r2SCAN meta-GGA gives Ir in an interstitial position in β-silicon nitride in No. 176 (M_tot = 1 μ_B at q = 0, M_tot = 0 μ_B at q = -1) (remark: such energies were too low in their lab check) a vertical PL energy, conduction band electron captured by the defect at q = 0 of 1.05 eV, a vertical absorption energy for exciting an electron from the defect at charge -1 to the conduction band of 3.87 eV, a vertical transition energy for radiative hole capture, initial charge state -1 of 1.12 eV and a vertical photoionization energy for hole emission from charge state 0 of 3.94 eV.
HSE06 hybrid DFT predicts that Mn replacing Hf in monoclinic hafnium dioxide in No. 14 (M_tot = 4 μ_B at q = +1, M_tot = 3 μ_B at q = 0) (remark: the spin is unsure; such energies were too low in their lab check) has a vertical PL energy, conduction band electron captured by the defect at q = +1 of 3.99 eV.